DFT results

Crystal	Space group	System	Method	Electron Schottky barrier in contact with GaN(10−10) from r2SCAN+rVV10 using HSE06 band edges [eV]	Hole Schottky barrier in contact with GaN(10−10) from r2SCAN+rVV10 using HSE06 band edges [eV]
η-Hf₃N₂	-	partner: GaN(10-10)	r2SCAN+rVV10 with HSE06's edges	1.43	1.82
Pt-In-Sn compound Pt₂InSn	P-6m2	partner: GaN(10-10)	r2SCAN+rVV10 with HSE06's edges	1.64	1.61
V₃N₂ (vanadium nitride)	R-3c	partner: GaN(10-10), face: (1 0 1)	r2SCAN+rVV10 with HSE06's edges	1.00	2.24
Ca4Ge3Si	Pm	partner: GaN(10-10)	r2SCAN+rVV10 with HSE06's edges	1.47	1.77
β-molybdenum monoboride	-	partner: GaN(10-10), face: (0 2 1)	r2SCAN+rVV10 with HSE06's edges	1.04	2.21